HfVSe4 (P2/m, no. 10) by DFT (LDA) -> density of states within about 0.2 eV of the Fermi energy 0.555 states/eV per atom, spin polarisation of the electronic states near the Fermi level 54.71 %, highest spin magnetic moment among all atomic sites 0.994 μ_B